DFT results

According to rVV10, ZrSn3S8 [R-3m] (on the lattice of ZrSn3Se8) (remark: without LO-TO splitting) has a maximum zone-center phonon frequency (no LO-TO splitting) of 283 1/cm.
At the r2SCAN level, In2GaAlSb4 [Pmm2] (remark: without LO-TO splitting) shows a maximum zone-center phonon frequency (no LO-TO splitting) of 315 1/cm.